Simulation summary

r2SCAN run on W2MoSi6 (C222), +2.4% uniaxial strain along [100] finished: volume = 13.6 Å³/atom
PET-OMat-S (machine-learned potential) run on Zr3HfSi3Ge (Pm) finished: lowest optical phonon at the zone centre (negative if imaginary) = 112.7 cm⁻¹
HSE06@PBE run on 4H-ZnS, ε_biax = +1.6% in the (0001) plane finished: calculated smallest direct gap = 3.020 eV; vs measured: unstrained ZnS (4H, P63mc): band gap = 3.85 eV
PET-OMat-S (machine-learned potential) run on SnHfS4 (Cmmm), ε_biax = -1% in the (001) plane finished: energy relative to the unstrained cell = 1.511 meV/atom, mean in-plane stress, positive in tension = -1.048 GPa
PBE run on HfSi3O8 (C2) (remark: doubtful) finished: hole mass (harmonic mean over directions) = 4.746 m_e
PBE+D3(BJ) run on WSSe (P-6m2) finished: lattice constant a = 3.213 Å, lattice constant c = 24.90 Å, density = 8.798 g/cm³, mean distance to the nearest neighbour = 2.462 Å, shortest distance from Se to its first shell of neighbours = 2.523 Å, longest distance from Se to its first shell of neighbours = 2.529 Å
bond-order (force field) run on ordered CdSe0.5Te0.5 (P3m1) finished: shear modulus (Hill average) = 17.90 GPa, Young's modulus (Hill average) = 47.21 GPa, elastic constant C11 = 66.01 GPa, elastic constant C12 = 35.75 GPa, elastic constant C13 = 28.01 GPa, elastic constant C33 = 74.81 GPa
PBEsol run on InLiPI (R3m), at a pressure of 0.5 GPa (remark: doubtful) finished: hole mass (harmonic mean over directions) = 0.372 m_e